At the r2SCAN meta-GGA level, Sr2GeS3 [C2/c] shows an absorption edge at α = 10 μm⁻¹ of 2.983 eV, a spectral reflectance at 589 nm of 22.00 %, an index of refraction at 589 nm of 2.767, a 589 nm extinction coefficient of 0.000, an index of refraction at 193 nm of 1.622 and a 193 nm extinction coefficient of 1.317.
According to TASK, MgTe [F-43m] (-4.5% uniaxial strain along [111]) has an absorption edge at α = 10 μm⁻¹ of 5.417 eV, a spectral reflectance at 589 nm of 12.21 %, an index of refraction at 589 nm of 2.074, a 589 nm extinction coefficient of 0.000, an index of refraction at 193 nm of 3.340 and a 193 nm extinction coefficient of 2.081.
According to HSE06 hybrid DFT, BaAlInPo4 [I222] has an absorption edge at α = 10 μm⁻¹ of 2.214 eV, a spectral reflectance at 589 nm of 34.87 %, an index of refraction at 589 nm of 3.873, a 589 nm extinction coefficient of 0.196, an index of refraction at 193 nm of 1.333 and a 193 nm extinction coefficient of 2.090.
At the SCAN level, HfTa2WO10 [P4] (at 10 GPa) shows an absorption edge at α = 10 μm⁻¹ of 4.041 eV, a spectral reflectance at 589 nm of 16.38 %, an index of refraction at 589 nm of 2.360, a 589 nm extinction coefficient of 0.000, an index of refraction at 193 nm of 2.598 and a 193 nm extinction coefficient of 1.023.
According to r²SCAN+rVV10, Sc2Ge2O5 [P-3m1] (remark: doubtful: the k-mesh, or the interpolation on it, may be too coarse) has an absorption edge at α = 10 μm⁻¹ of 2.473 eV.
According to DFT (PBEsol), tetragonal WO3 [P4/ncc] (-1.5% [001] uniaxial strain) (remark: doubtful: the cell's symmetry or starting geometry may have kept it from a lower structure) has an absorption edge at α = 10 μm⁻¹ of 1.887 eV, a spectral reflectance at 589 nm of 30.25 %, an index of refraction at 589 nm of 3.228, a 589 nm extinction coefficient of 0.796, an index of refraction at 193 nm of 1.131 and a 193 nm extinction coefficient of 0.430. When unstrained WO3 (P21/c) is measured, the refractive index is 2.5 (single crystal, 298 K, mean of principal indices, modified Chaulnes method).
At the r2SCAN meta-GGA level, Al4CO4 [Cmc2_1] (+1% [100] uniaxial strain) shows an absorption edge at α = 10 μm⁻¹ of 5.639 eV, a spectral reflectance at 589 nm of 8.385 %, an index of refraction at 589 nm of 1.815, a 589 nm extinction coefficient of 0.000, an index of refraction at 193 nm of 2.270 and a 193 nm extinction coefficient of 0.411. Measurements on unstrained Al4CO4 (orthorhombic) find a refractive index of 1.985 (at 589 nm, least principal value).
According to r2SCAN meta-GGA, BaLuCuS3 [Cmcm] has an absorption edge at α = 10 μm⁻¹ of 3.412 eV, a spectral reflectance at 589 nm of 22.16 %, an index of refraction at 589 nm of 2.778, a 589 nm extinction coefficient of 0.050, an index of refraction at 193 nm of 2.385 and a 193 nm extinction coefficient of 1.450.
According to HSE06 hybrid DFT, AlBiO3 [C2/m] (-2% biaxial strain in the (001) plane) has an absorption edge at α = 10 μm⁻¹ of 4.085 eV, a spectral reflectance at 589 nm of 15.17 %, an index of refraction at 589 nm of 2.276, a 589 nm extinction coefficient of 0.000, an index of refraction at 193 nm of 2.479 and a 193 nm extinction coefficient of 1.403.
At the HSEsol level, AuTlI4 [C2/m] shows an absorption edge at α = 10 μm⁻¹ of 1.645 eV, a spectral reflectance at 589 nm of 31.79 %, an index of refraction at 589 nm of 2.594, a 589 nm extinction coefficient of 1.515, an index of refraction at 193 nm of 1.502 and a 193 nm extinction coefficient of 1.505.
According to HSE06 hybrid DFT, BaGeAs2O8 [C2/m] has an absorption edge at α = 10 μm⁻¹ of 6.323 eV, a spectral reflectance at 589 nm of 7.461 %, an index of refraction at 589 nm of 1.752, a 589 nm extinction coefficient of 0.000, an index of refraction at 193 nm of 2.109 and a 193 nm extinction coefficient of 0.170.
At the r2SCAN meta-GGA level, delafossite AgAlO2 [R-3m] shows an absorption edge at α = 10 μm⁻¹ of 3.388 eV, a spectral reflectance at 589 nm of 17.66 %, an index of refraction at 589 nm of 2.450, a 589 nm extinction coefficient of 0.000, an index of refraction at 193 nm of 0.923 and a 193 nm extinction coefficient of 1.136.
According to r2SCAN meta-GGA, CaZrPb2O6 [F-43m] has an absorption edge at α = 10 μm⁻¹ of 3.969 eV, a spectral reflectance at 589 nm of 16.91 %, an index of refraction at 589 nm of 2.397, a 589 nm extinction coefficient of 0.000, an index of refraction at 193 nm of 2.196 and a 193 nm extinction coefficient of 1.386.
At the GW (G₀W₀@HSE06) level, Xe [Im-3m] (under 0.5 GPa) shows an absorption edge at α = 10 μm⁻¹ of 10.08 eV, a spectral reflectance at 589 nm of 3.983 %, an index of refraction at 589 nm of 1.499, a 589 nm extinction coefficient of 0.000, an index of refraction at 193 nm of 1.607 and a 193 nm extinction coefficient of 0.000. Measurements on Xe (solid, Fm-3m) at ambient pressure find a refractive index of 1.443 (at 546.1 nm, solid at the triple point).
At the DFT-LDA level, Ge3SeTe2 [I4/mmm] shows an absorption edge at α = 10 μm⁻¹ of 0.640 eV, a spectral reflectance at 589 nm of 76.99 %, an index of refraction at 589 nm of 3.365, a 589 nm extinction coefficient of 6.280, an index of refraction at 193 nm of 1.752 and a 193 nm extinction coefficient of 1.842.
According to PBE0, Sr4GeSeBr2 [P2/m] has an absorption edge at α = 10 μm⁻¹ of 2.037 eV, a spectral reflectance at 589 nm of 23.41 %, an index of refraction at 589 nm of 2.756, a 589 nm extinction coefficient of 0.534, an index of refraction at 193 nm of 1.873 and a 193 nm extinction coefficient of 1.080.
According to evGW0@r²SCAN, ordered Mg0.5Zn0.5GaAlO4 [Imm2] ((001) biaxial strain, ε = -1.5%) has an absorption edge at α = 10 μm⁻¹ of 7.219 eV, a spectral reflectance at 589 nm of 6.761 %, an index of refraction at 589 nm of 1.703, a 589 nm extinction coefficient of 0.000, an index of refraction at 193 nm of 1.928 and a 193 nm extinction coefficient of 0.003.
According to TASK, Mg3Nb2O8 [C2/m] has an absorption edge at α = 10 μm⁻¹ of 5.751 eV, a spectral reflectance at 589 nm of 9.535 %, an index of refraction at 589 nm of 1.893, a 589 nm extinction coefficient of 0.000, an index of refraction at 193 nm of 2.563 and a 193 nm extinction coefficient of 1.033.
At the DFT (PBEsol) level, Sc4In3N7 [I4/mmm] (under 3 GPa) shows an absorption edge at α = 10 μm⁻¹ of 2.580 eV, a spectral reflectance at 589 nm of 30.16 %, an index of refraction at 589 nm of 3.388, a 589 nm extinction coefficient of 0.387, an index of refraction at 193 nm of 2.636 and a 193 nm extinction coefficient of 1.690.
According to DFT (PBEsol), BaAlCuS3 [Cmcm] has an absorption edge at α = 10 μm⁻¹ of 2.367 eV, a spectral reflectance at 589 nm of 28.33 %, an index of refraction at 589 nm of 3.262, a 589 nm extinction coefficient of 0.199, an index of refraction at 193 nm of 2.455 and a 193 nm extinction coefficient of 2.108.
At the r2SCAN meta-GGA level, ZnO [P3m1] (-1.2% uniaxial strain along [11-20]) shows an absorption edge at α = 10 μm⁻¹ of 3.046 eV, a spectral reflectance at 589 nm of 12.50 %, an index of refraction at 589 nm of 2.037, a 589 nm extinction coefficient of 0.296, an index of refraction at 193 nm of 2.012 and a 193 nm extinction coefficient of 0.400. Experiment gives unstrained ZnO (wurtzite, P63mc) a refractive index of 2 (300 K).
According to rev-vdW-DF2, orthorhombic SiS2 [Ibam] (-3% biaxial strain in the (010) plane) has an absorption edge at α = 10 μm⁻¹ of 3.828 eV, a spectral reflectance at 589 nm of 17.19 %, an index of refraction at 589 nm of 2.417, a 589 nm extinction coefficient of 0.000, an index of refraction at 193 nm of 2.828 and a 193 nm extinction coefficient of 1.635.
According to HSE06 hybrid DFT, HfSiC2 [R3m] (ε = +2.25% along [0001], all other strain components zero) has an absorption edge at α = 10 μm⁻¹ of 2.352 eV, a spectral reflectance at 589 nm of 31.36 %, an index of refraction at 589 nm of 3.529, a 589 nm extinction coefficient of 0.234, an index of refraction at 193 nm of 2.457 and a 193 nm extinction coefficient of 1.583.
At the r2SCAN meta-GGA level, MgAg2GeSe4 [Fmm2] shows an absorption edge at α = 10 μm⁻¹ of 1.969 eV, a spectral reflectance at 589 nm of 23.90 %, an index of refraction at 589 nm of 2.810, a 589 nm extinction coefficient of 0.504, an index of refraction at 193 nm of 2.176 and a 193 nm extinction coefficient of 1.913.